Simulation summary

RuPt [Pmma] (at the lattice parameters of FePt) was studied in DFT-PBEsol, where its density of states N(E) averaged over approximately EF ± 0.4 eV equals 1.314 states/eV per atom and its largest normal-mode wavenumber at the simulation cell's Brillouin-zone center equals 268.1 1/cm.